Computed values

(100) Na2 Pd1 Se2 surface in Cmc21, 7.4 Å thick film
functional: HSE06
electron affinity: 3.0 eV

orthorhombic perovskite BaPbO3, point defect Pb_{Ba} (q = 0), 30-atom supercell
functional: B1WC
calculated widest gap near the Fermi level: 1.001 eV
calculated gap between filled and empty levels: 1.001 eV